Computed values

Ge2 Mg1 Pd1 Sr1 (I-4m2) by r²SCAN+rVV10 -> density of electronic states g(E) within roughly 0.2 eV on either side of the Fermi level 0.308 states/eV per atom
Ni1 S2 (Pnnm), (100) surface, 18.1 Å film by HSE06 hybrid DFT (remark: doubtful: it includes the strain energy of another functional's geometry) -> surface energy per unit area 0.47 J/m²
Ba1 Fe1 I1 O6 (P312) by HSE06 hybrid DFT (remark: not the ground state) -> highest spin magnetic moment among all atomic sites 4.173 Bohr magnetons
Ag4 Au1, (110) surface slab, about 9 Å thick ({210} on the underlying cubic axes) by r2SCAN meta-GGA -> electron work function 4.16 eV
Fe1 Ni2 (P-62m) by GGA-PBEsol -> lattice parameter a 6.770 Å, lattice parameter c 2.436 Å, theoretical density 8.926 g cm⁻³, mean NN distance 2.377 Å, shortest interatomic contact 2.348 Å [experimental value: Fe1 Ni2 (awaruite, Pm-3m): density 8.1 g/cm³ (natural mineral, specific gravity, minor Co, S and SiO2)]
La5In2As (I4/mcm), Sn substituting for As, 1 in 4 by optPBE-vdW (remark: doubtful: it includes the strain energy of another functional's geometry) -> substitution energy 0.71 eV
γ-MoC by r2SCAN meta-GGA -> lattice parameter a 2.915 Å, lattice parameter c 2.821 Å [experimental value: a = 2.901 Å (γ, hexagonal)]
Cu1 Rh3 Ti2, (10-10) surface slab, about 7 Å thick ({211} on the underlying cubic axes) by GGA-PBEsol -> electron work function 4.21 eV
Pd12AuBi3 (P4/mmm), Ni substituting for Pd (site 2 of 5), 1 in 24 by r2SCAN meta-GGA -> density of electronic states g(E) within roughly 0.4 eV on either side of the Fermi level 0.488 states/eV per atom
Sc3Se (I-4), (100) surface, 11.0 Å film by r2SCAN meta-GGA -> density of electronic states g(E) within roughly 0.2 eV on either side of the Fermi level 1.108 states/eV per atom
Ag1 Au1 Mn1 (I4mm) by DFT-LDA -> magnetic moment 1.34 μB/atom
Ba2BiTaO6 (C2/m), Ru substituting for Ta, 1 in 4 by vdW-DF-C09 -> net spin magnetic moment per cell 3 Bohr magnetons, highest spin magnetic moment among all atomic sites 1.855 Bohr magnetons
Ag1 Au1 O4 Sr2 (C2/m), neutral antisite silver on the strontium sublattice (Ag_Sr), 24-atom cell by MS0 (remark: doubtful) -> net spin magnetic moment per cell 1 Bohr magnetons
Cu3V2O8 (P21/c) by BLYP (remark: not the ground state; doubtful: the moment doesn't fit the electron count, so bands are partly filled on this k-mesh) -> highest spin magnetic moment among all atomic sites 0.499 Bohr magnetons
O2 Pd1 Rh1 (R-3m) by BEEF-vdW -> density of electronic states g(E) within roughly 0.4 eV on either side of the Fermi level 0.279 states/eV per atom
B2 C1 Ir2 La1 (I4/mmm) by r2SCAN meta-GGA -> cell volume per atom 13.1 Å3/atom